formula, symmetry, functional, result
Zn3PtRh2, P-3m1, r²SCAN, Rh 4d orbital occupancy per atom 8.7; DOS-weighted average of E − E_F over occupied Rh 4d states -1.99 eV; Pt 5d orbital occupancy per atom 9.3; DOS-weighted average of E − E_F over occupied Pt 5d states -3.27 eV; Zn 3d orbital occupancy per atom 10; DOS-weighted average of E − E_F over occupied Zn 3d states -6.90 eV
Y2AlSi3, Fmmm, r²SCAN, Y 4d orbital occupancy per atom 2.3; DOS-weighted average of E − E_F over occupied Y 4d states -2.82 eV; Al 3p orbital occupancy per atom 2.3; DOS-weighted average of E − E_F over occupied Al 3p states -4.04 eV; Si 3p orbital occupancy per atom 2.9; DOS-weighted average of E − E_F over occupied Si 3p states -4.26 eV
NbIrSr2O6, C2/m, r²SCAN, Ir 5d orbital occupancy per atom 7.0; centroid of the occupied Ir 5d PDOS (E_VBM = 0) -2.95 eV; Nb 4d orbital occupancy per atom 2.7; centroid of the occupied Nb 4d PDOS (E_VBM = 0) -5.65 eV; O 2p orbital occupancy per atom 5.0; centroid of the occupied O 2p PDOS (E_VBM = 0) -4.54 eV
CuNiYLa, F-43m, r²SCAN, La 5d orbital occupancy per atom 2.7; DOS-weighted average of E − E_F over occupied La 5d states -2.08 eV; La 4f orbital occupancy per atom 0.2; DOS-weighted average of E − E_F over occupied La 4f states -1.58 eV; Y 4d orbital occupancy per atom 2.1; DOS-weighted average of E − E_F over occupied Y 4d states -2.11 eV
RuLi4SbO6, C2, r²SCAN, Ru 4d orbital occupancy per atom 6.3; centroid of the occupied Ru 4d PDOS (E_VBM = 0) -2.48 eV; Sb 5s orbital occupancy per atom 0.8; centroid of the occupied Sb 5s PDOS (E_VBM = 0) -9.54 eV; Sb 5p orbital occupancy per atom 1.1; centroid of the occupied Sb 5p PDOS (E_VBM = 0) -6.80 eV
In4Au3Pd4, Immm, r²SCAN, Pd 4d orbital occupancy per atom 9.4; DOS-weighted average of E − E_F over occupied Pd 4d states -2.84 eV; Au 5d orbital occupancy per atom 9.6; DOS-weighted average of E − E_F over occupied Au 5d states -4.80 eV; In 5s orbital occupancy per atom 1.2; DOS-weighted average of E − E_F over occupied In 5s states -6.02 eV
OsIn2Ba3O9, Immm, r²SCAN, Ba 5p orbital occupancy per atom 5.9; DOS-weighted average of E − E_F over occupied Ba 5p states -11.67 eV; In 5s orbital occupancy per atom 0.5; DOS-weighted average of E − E_F over occupied In 5s states -6.35 eV; In 5p orbital occupancy per atom 0.7; DOS-weighted average of E − E_F over occupied In 5p states -4.47 eV
RaSrAmSbO6, P-1, r²SCAN, Sb 5p orbital occupancy per atom 1.1; centroid of the occupied Sb 5p PDOS (E_VBM = 0) -6.32 eV; O 2p orbital occupancy per atom 5.1; centroid of the occupied O 2p PDOS (E_VBM = 0) -4.04 eV
InNiBi2O6, Pc, r2SCAN+U, In 5s orbital occupancy per atom 0.5; centroid of the occupied In 5s PDOS (E_VBM = 0) -5.73 eV; In 5p orbital occupancy per atom 0.7; centroid of the occupied In 5p PDOS (E_VBM = 0) -4.14 eV; O 2p orbital occupancy per atom 5.0; centroid of the occupied O 2p PDOS (E_VBM = 0) -2.94 eV
CrBa3O6, Cmc21, r²SCAN, Ba 5p orbital occupancy per atom 5.9; centroid of the occupied Ba 5p PDOS (E_VBM = 0) -10.92 eV; Cr 3d orbital occupancy per atom 3.9; centroid of the occupied Cr 3d PDOS (E_VBM = 0) -5.67 eV; O 2p orbital occupancy per atom 5.0; centroid of the occupied O 2p PDOS (E_VBM = 0) -2.95 eV
Al4Pt3RuLa2, P-4m2, r²SCAN, La 5d orbital occupancy per atom 2.0; DOS-weighted average of E − E_F over occupied La 5d states -2.73 eV; La 4f orbital occupancy per atom 0.2; DOS-weighted average of E − E_F over occupied La 4f states -2.06 eV; Ru 4d orbital occupancy per atom 7.6; DOS-weighted average of E − E_F over occupied Ru 4d states -1.99 eV
Zn2LaSb2, Cmcm, r²SCAN, Sb 5s orbital occupancy per atom 1.6; DOS-weighted average of E − E_F over occupied Sb 5s states -9.49 eV; Sb 5p orbital occupancy per atom 3.7; DOS-weighted average of E − E_F over occupied Sb 5p states -2.92 eV